{"formula": "amorphous Ga2O3", "case": "Ga atom (bonded to 4 O; 3.88 Å from the defect) at an O vacancy with one H 2.1 Å away (charge -1; as H on metal; the missing O was bonded to 3 Ga; the metals nearest to the vacant site are Ga at 1.4 Å, Ga at 1.6 Å, Ga at 2.2 Å, Ga at 3.2 Å and Ga at 3.6 Å)", "xc": "r2SCAN meta-GGA", "remark": "such values missed their lab check; a learned potential made the glass; metals trap two of the electrons; the sign means little, as η is near 1", "quadrupole coupling C_Q of ⁷¹Ga [MHz]": 24.9, "field-gradient asymmetry η": 0.95}
{"formula": "amorphous ternary oxide containing gallium and zinc in a mole ratio of 5 to 1", "case": "Ga atom (bonded to 4 O at 1.84 to 1.87 Å), quenched sample no. 4, free of defects", "xc": "r2SCAN meta-GGA", "remark": "such values missed their lab check; a learned potential made the glass", "quadrupole coupling C_Q of ⁷¹Ga [MHz]": 14.7, "field-gradient asymmetry η": 0.18}